Computed values

Calculations on the point defect I_Se (next to 1 Nb and 2 Se) in a sheet of niobium selenide NbSe5 (1 in every 30 substituted) with DFT (PBEsol) yield a N(E) within ~0.4 eV of EF of 0.239 states/eV per atom.

Calculations on a (10-10)-oriented surface of titanium manganese oxide TiMn2O6 (P-31m, No. 162) (t_film = 12.4 Å) with r2SCAN+rVV10 (remark: not the ground state) yield a net magnetization of 0.67 μB/atom.

Calculations on a vanadium-for-Mo substitution in double perovskite Sr2FeMoO6 (I4/m, No. 87) (1 in every 4 substituted) with r2SCAN meta-GGA yield a unit cell dimension a of 5.535 Å, a c-axis length of 7.896 Å, a mean dopant–neighbour distance over the 6 closest atoms of 1.913 Å and an atomic volume change ΔΩ/Ω0 of -1.264 %.

Calculations on the thallium zirconium selenide Tl2ZrSe3 (P21/m, No. 11) with mBEEF yield a calculated minimum direct energy gap of 0.923 eV.

Calculations on the (001) NaO2Cl surface (C2/c, No. 15) (t_film = 11.4 Å) with HSE06 hybrid DFT yield a γ_surf of 0.15 J m⁻².

Calculations on the nickel cobalt boride NiCo3B2 (Fmm2, No. 42) with DFT (PBEsol) yield a N(E) within ~0.4 eV of EF of 1.099 states/eV per atom, a spin polarization near the Fermi level of -40.47 % and a largest on-site spin moment of 0.767 μB.

With HSE06 hybrid DFT, we obtain for a (110)-oriented surface of MgYPt2 intermetallic (Fm-3m, No. 225) (t_film = 4.7 Å) an E_vac − EF of 3.17 eV.

With r2SCAN meta-GGA, we obtain for V8Pd (I4/mmm) a N(E) within ~0.4 eV of EF of 1.081 states/eV per atom.